Simulation summary

Q: What does EV93 give for a neutral Bi vacancy in Mg2BiO4 (space group I41/amd) (28-atom cell)?
A: The D(E) averaged from about 0.4 eV below to about 0.4 eV above E<sub>F</sub> is 0.319 states/eV per atom.

Q: What does r²SCAN+D3(BJ) give for In<sub>Al</sub> in A15 AlV<sub>3</sub> (dopant: In, 12.5%)?
A: The D(E) averaged from about 0.4 eV below to about 0.4 eV above E<sub>F</sub> is 1.349 states/eV per atom.

Task: estimate the AM05 result for neutral Va<sub>Mg</sub> (9-fold site) in tetragonal ScLa<sub>3</sub>Mg<sub>4</sub> (space group P4/mmm) (supercell size: 32 atoms).
Answer: D(E) averaged from about 0.4 eV below to about 0.4 eV above E<sub>F</sub> 1.141 states/eV per atom

Task: estimate the HSE result for Mo<sub>Nb</sub> in hexagonal Nb<sub>3</sub>S<sub>4</sub> (space group P6<sub>3</sub>/m) (1 of 12 replaced).
Answer: D(E) averaged from about 0.4 eV below to about 0.4 eV above E<sub>F</sub> 0.250 states/eV per atom

Task: estimate the OFR2 result for Se<sub>Bi</sub> (site 2 of 2) in triclinic barium bismuth oxide (BaBiO<sub>3</sub>) (space group P-1) (1 of 6 replaced).
Answer: D(E) averaged from about 0.4 eV below to about 0.4 eV above E<sub>F</sub> 0.103 states/eV per atom

Task: estimate the HSE result for neutral Va<sub>Ti</sub> (site 1 of 2) in hexagonal BiZnTi<sub>6</sub> (space group P-6m2) (supercell size: 24 atoms).
Answer: D(E) averaged from about 0.4 eV below to about 0.4 eV above E<sub>F</sub> 0.685 states/eV per atom

Task: estimate the LAK result for neutral Va<sub>N</sub> (next to 3 Nb and 3 W) in trigonal WNbTiN<sub>3</sub> (space group P3m1) (supercell size: 24 atoms).
Answer: D(E) averaged from about 0.4 eV below to about 0.4 eV above E<sub>F</sub> 0.463 states/eV per atom

Task: estimate the GGA-PBEsol result for a neutral P-on-As antisite (site 2 of 3) in Ta3Nb5As3P5 (space group Cm) (32-atom cell).
Answer: D(E) averaged from about 0.4 eV below to about 0.4 eV above E<sub>F</sub> 0.226 states/eV per atom

Task: estimate the r²SCAN+SOC result for neutral Va<sub>As</sub> (site 1 of 2) in monoclinic YLa<sub>5</sub>As<sub>6</sub> (space group C2/m) (supercell size: 36 atoms).
Answer: D(E) averaged from about 0.4 eV below to about 0.4 eV above E<sub>F</sub> 0.247 states/eV per atom

Q: What does r²SCAN+rVV10 give for Al<sub>Ge</sub> (site 2 of 3) in triclinic Ge<sub>3</sub>Sb<sub>2</sub>SeTe<sub>5</sub> (space group P1) (1 of 9 replaced)?
A: The D(E) averaged from about 0.4 eV below to about 0.4 eV above E<sub>F</sub> is 0.254 states/eV per atom.

Task: estimate the GGA-PBEsol result for Zr<sub>Nb</sub> in trigonal Al<sub>2</sub>NbTi<sub>3</sub>C<sub>2</sub> (space group P3m1) (1 of 4 replaced).
Answer: D(E) averaged from about 0.4 eV below to about 0.4 eV above E<sub>F</sub> 0.399 states/eV per atom

Task: estimate the r²SCAN result for neutral Y<sub>Al</sub> in orthorhombic Al<sub>2</sub>Cu<sub>3</sub>Y (space group Cmcm) (supercell size: 24 atoms).
Answer: D(E) averaged from about 0.4 eV below to about 0.4 eV above E<sub>F</sub> 0.420 states/eV per atom

Q: What does HSE give for neutral P<sub>i</sub> in tetragonal germanium monophosphide (supercell size: 32 atoms)?
A: The D(E) averaged from about 0.4 eV below to about 0.4 eV above E<sub>F</sub> is 0.225 states/eV per atom.

Task: estimate the rev-vdW-DF2 result for neutral Va<sub>In</sub> in triclinic In<sub>4</sub>Ba<sub>9</sub>N (space group P-1) (supercell size: 28 atoms).
Answer: D(E) averaged from about 0.4 eV below to about 0.4 eV above E<sub>F</sub> 0.989 states/eV per atom

Q: What does rVV10 give for monoclinic BiAlS<sub>2</sub> (space group C2/m) (remark: doubtful)?
A: The D(E) averaged from about 0.4 eV below to about 0.4 eV above E<sub>F</sub> is 0.134 states/eV per atom.

Q: What does GGA-PBEsol give for Ru<sub>Fe</sub> in rhombohedral NiCo<sub>3</sub>Fe (space group R3m) (1 of 7 replaced)?
A: The D(E) averaged from about 0.4 eV below to about 0.4 eV above E<sub>F</sub> is 1.246 states/eV per atom, the spin polarisation near the Fermi level is -37.99 %, the M<sub>tot</sub> per cell is 51.1 μB and the largest atomic spin magnetic moment is 2.179 μB.